Ir2NiHf in P4/mmm, 193Ir Mössbauer spectrum by r2SCAN meta-GGA => quadrupole splitting (Ir) 1.99 mm/s, field gradient Vzz (Ir) 12.9 ×10²¹ V/m², field gradient's asymmetry (Ir) 0.15
Ga4Au2Sr3 in C2/m, 197Au Mössbauer spectrum by r2SCAN meta-GGA => quadrupole splitting (Au) 4.13 mm/s, field gradient Vzz (Au) 38.2 ×10²¹ V/m², field gradient's asymmetry (Au) 0.35
La3IrAu in P-1, 197Au Mössbauer spectrum by r2SCAN meta-GGA => quadrupole splitting (Au) 1.76 mm/s, field gradient Vzz (Au) 15.6 ×10²¹ V/m², field gradient's asymmetry (Au) 0.64
AlAuS2 in Pccm, 197Au Mössbauer spectrum by r²SCAN+rVV10 => quadrupole splitting (Au) -4.79 mm/s, field gradient Vzz (Au) -44.2 ×10²¹ V/m², field gradient's asymmetry (Au) 0.36
AlAuAg2F6 in C2/m, 197Au Mössbauer spectrum by r2SCAN meta-GGA => quadrupole splitting (Au) 1.39 mm/s, field gradient Vzz (Au) 11.7 ×10²¹ V/m², field gradient's asymmetry (Au) 0.86